DFT results

According to r²SCAN+rVV10 shifted to the HSE06 gap, BaIn2PaBr8 (No. 10) has a direct-transition absorption onset at α = 1 × 10⁴ cm⁻¹ of 3.84 eV, a theoretical onset energy in excess of the band gap Eg of 0.88 eV, a direct-transition absorption onset at α = 10 × 10⁴ cm⁻¹ of 4.54 eV, an α at 589 nm (direct transitions only) of 0.00 per μm and an ideal solar conversion efficiency of a 0.5 micron thick PV cell without phonon-assisted absorption of 0.7 %.

According to r²SCAN shifted to the HSE06 gap, neodymium dioxymonocyanamide (No. 164) (remark: 4f levels left out) has a direct-transition absorption onset at α = 1 × 10⁴ cm⁻¹ of 5.40 eV, a theoretical onset energy in excess of the band gap Eg of 0.43 eV, a direct-transition absorption onset at α = 10 × 10⁴ cm⁻¹ of 5.79 eV, an α at 589 nm (direct transitions only) of 0.00 per μm and an ideal solar conversion efficiency of a 0.5 micron thick PV cell without phonon-assisted absorption of 0.0 %.

According to r²SCAN+rVV10 shifted to the HSE06 gap, Rb2Y2ZrS6 (No. 12) has a direct-transition absorption onset at α = 1 × 10⁴ cm⁻¹ of 3.50 eV, a theoretical onset energy in excess of the band gap Eg of 0.65 eV, a direct-transition absorption onset at α = 10 × 10⁴ cm⁻¹ of 3.61 eV, an α at 589 nm (direct transitions only) of 0.00 per μm and an ideal solar conversion efficiency of a 0.5 micron thick PV cell without phonon-assisted absorption of 1.1 %.

At the r²SCAN+U shifted to the HSE06 gap level, CsMn(HSO4)(SO4)·2H2O (P1) shows a direct-transition absorption onset at α = 1 × 10⁴ cm⁻¹ of 7.44 eV, a theoretical onset energy in excess of the band gap Eg of 1.81 eV, a direct-transition absorption onset at α = 10 × 10⁴ cm⁻¹ of 8.01 eV, an α at 589 nm (direct transitions only) of 0.00 per μm and an ideal solar conversion efficiency of a 0.5 micron thick PV cell without phonon-assisted absorption of 0.0 %.

According to r²SCAN+rVV10 shifted to the HSE06 gap, K2NaAsCl6 (No. 148) has a direct-transition absorption onset at α = 1 × 10⁴ cm⁻¹ of 4.23 eV, a theoretical onset energy in excess of the band gap Eg of 0.05 eV, a direct-transition absorption onset at α = 10 × 10⁴ cm⁻¹ of 4.39 eV, an α at 589 nm (direct transitions only) of 0.00 per μm and an ideal solar conversion efficiency of a 0.5 micron thick PV cell without phonon-assisted absorption of 0.0 %.

According to r²SCAN shifted to the HSE06 gap, BaNbSbO6 (P-31c) has a direct-transition absorption onset at α = 1 × 10⁴ cm⁻¹ of 4.79 eV, a theoretical onset energy in excess of the band gap Eg of 0.58 eV, a direct-transition absorption onset at α = 10 × 10⁴ cm⁻¹ of 5.28 eV, an α at 589 nm (direct transitions only) of 0.00 per μm and an ideal solar conversion efficiency of a 0.5 micron thick PV cell without phonon-assisted absorption of 0.0 %.

According to r²SCAN+U shifted to the HSE06 gap, YbCoGaO4 (R3m) has a direct-transition absorption onset at α = 1 × 10⁴ cm⁻¹ of 3.06 eV, a theoretical onset energy in excess of the band gap Eg of 0.00 eV, a direct-transition absorption onset at α = 10 × 10⁴ cm⁻¹ of 3.24 eV, an α at 589 nm (direct transitions only) of 0.00 per μm and an ideal solar conversion efficiency of a 0.5 micron thick PV cell without phonon-assisted absorption of 3.9 %.

At the r²SCAN+rVV10 shifted to the HSE06 gap level, Cs2TcBr4Cl2 (No. 12) shows a direct-transition absorption onset at α = 1 × 10⁴ cm⁻¹ of 2.94 eV, a theoretical onset energy in excess of the band gap Eg of 0.04 eV, a direct-transition absorption onset at α = 10 × 10⁴ cm⁻¹ of 3.03 eV, an α at 589 nm (direct transitions only) of 0.00 per μm and an ideal solar conversion efficiency of a 0.5 micron thick PV cell without phonon-assisted absorption of 5.3 %.

At the r²SCAN+U+rVV10 shifted to the HSE06 gap level, C2H9FeNO7P2 (No. 2) shows a direct-transition absorption onset at α = 1 × 10⁴ cm⁻¹ of 4.61 eV, a theoretical onset energy in excess of the band gap Eg of 0.40 eV, a direct-transition absorption onset at α = 10 × 10⁴ cm⁻¹ of 7.33 eV, an α at 589 nm (direct transitions only) of 0.00 per μm and an ideal solar conversion efficiency of a 0.5 micron thick PV cell without phonon-assisted absorption of 0.0 %.

At the r²SCAN+rVV10 shifted to the HSE06 gap level, C4H5N3I2 (No. 2) shows a direct-transition absorption onset at α = 1 × 10⁴ cm⁻¹ of 4.78 eV, a theoretical onset energy in excess of the band gap Eg of 0.20 eV, a direct-transition absorption onset at α = 10 × 10⁴ cm⁻¹ of 4.96 eV, an α at 589 nm (direct transitions only) of 0.00 per μm and an ideal solar conversion efficiency of a 0.5 micron thick PV cell without phonon-assisted absorption of 0.0 %.

According to r²SCAN+rVV10 shifted to the HSE06 gap, C7H10ClN (No. 29) has a direct-transition absorption onset at α = 1 × 10⁴ cm⁻¹ of 5.28 eV, a theoretical onset energy in excess of the band gap Eg of 0.11 eV, a direct-transition absorption onset at α = 10 × 10⁴ cm⁻¹ of 5.37 eV, an α at 589 nm (direct transitions only) of 0.00 per μm and an ideal solar conversion efficiency of a 0.5 micron thick PV cell without phonon-assisted absorption of 0.0 %.

According to r²SCAN+rVV10 shifted to the HSE06 gap, Na3LaSm2Se6 (C2/m) (remark: 4f levels left out) has a direct-transition absorption onset at α = 1 × 10⁴ cm⁻¹ of 3.36 eV, a theoretical onset energy in excess of the band gap Eg of 0.70 eV, a direct-transition absorption onset at α = 10 × 10⁴ cm⁻¹ of 3.42 eV, an α at 589 nm (direct transitions only) of 0.00 per μm and an ideal solar conversion efficiency of a 0.5 micron thick PV cell without phonon-assisted absorption of 1.7 %.

According to r²SCAN+rVV10 shifted to the HSE06 gap, LiNpSn2Cl8 (No. 2) has a direct-transition absorption onset at α = 1 × 10⁴ cm⁻¹ of 3.88 eV, a theoretical onset energy in excess of the band gap Eg of 0.60 eV, a direct-transition absorption onset at α = 10 × 10⁴ cm⁻¹ of 5.37 eV, an α at 589 nm (direct transitions only) of 0.00 per μm and an ideal solar conversion efficiency of a 0.5 micron thick PV cell without phonon-assisted absorption of 0.6 %.

At the r²SCAN shifted to the HSE06 gap level, LaPaSi2O8 (No. 119) shows a direct-transition absorption onset at α = 1 × 10⁴ cm⁻¹ of 4.59 eV, a theoretical onset energy in excess of the band gap Eg of 0.04 eV, a direct-transition absorption onset at α = 10 × 10⁴ cm⁻¹ of 4.72 eV, an α at 589 nm (direct transitions only) of 0.00 per μm and an ideal solar conversion efficiency of a 0.5 micron thick PV cell without phonon-assisted absorption of 0.0 %.

At the r²SCAN+U shifted to the HSE06 gap level, KFe2(HSeO3)(SeO3)3 (P2) shows a direct-transition absorption onset at α = 1 × 10⁴ cm⁻¹ of 3.50 eV, a theoretical onset energy in excess of the band gap Eg of 0.06 eV, a direct-transition absorption onset at α = 10 × 10⁴ cm⁻¹ of 3.82 eV, an α at 589 nm (direct transitions only) of 0.00 per μm and an ideal solar conversion efficiency of a 0.5 micron thick PV cell without phonon-assisted absorption of 1.3 %.

At the r²SCAN shifted to the HSE06 gap level, Sm2SiO4Se (No. 57) (remark: 4f levels left out) shows a direct-transition absorption onset at α = 1 × 10⁴ cm⁻¹ of 3.76 eV, a theoretical onset energy in excess of the band gap Eg of 0.10 eV, a direct-transition absorption onset at α = 10 × 10⁴ cm⁻¹ of 3.91 eV, an α at 589 nm (direct transitions only) of 0.00 per μm and an ideal solar conversion efficiency of a 0.5 micron thick PV cell without phonon-assisted absorption of 0.4 %.